compound & space group & case & functional & theoretical minimum direct band gap [eV] \\
\hline
SrNiO$_{3}$ & P6$_{3}$mc & (11-20) in-plane biaxial strain of -2.25% & GGA-PBEsol & 1.230 \\